| Formula | Space group | Functional | Bulk modulus K [GPa] |
|---|---|---|---|
| TiZnGa | P63/mmc | PET-MAD-S 1.6 (machine-learned potential) | 101 |
| Mn$_5$FePt$_2$Ni$_8$ | P$\bar{1}$ | MACE-MPA-0 (machine-learned potential) | 156 |
| CaMg$_2$Cu$_2$ | P$\bar{1}$ | GGA-PBEsol | 47 |
| AgAu$_4$In | C2 | SevenNet-l3i5 (machine-learned potential) | 103 |
| Cs$_2$Fe$_2$IBr$_5$ | Cm | GGA-PBEsol | 10 |
| Ag$_4$TeSe$_5$ | I4/m | GGA-PBEsol | 80 |
| PdRh$_2$Se$_4$ | Fd$\bar{3}$m | GGA-PBEsol | 116 |
| CuAgGeS$_3$ | P1 | PET-OMAD-S (machine-learned potential) | 71 |